With DFT-r2SCAN, we obtain for K2TiF5(100) in Immm, no. 71 (4.0 Å slab) a surface energy of 0.5 J/m2.